First-principles data

r²SCAN run on Mg2Pb10Te5Se6S (I4mm, #107) (remark: doubtful: the cell and its end members may not have kept one structure) finished: energy of mixing from Pb5MgSe3S3 and Pb5MgTe3Se3 in the P4/mmm structure = 4.416 meV/atom
rVV10 run on Na2TeI6 (R-3) (remark: doubtful) finished: mean electron effective mass = 1.74 m_e
PBEsol+D3 run on Ga2Cs4H8ClF (I4/mmm, #139) finished: formation energy = -0.7 eV/atom
rev-vdW-DF2 run on Pd2YGe2(100) surface (I4/mmm, #139), 8.4 Å thick film finished: work function = 4.5 eV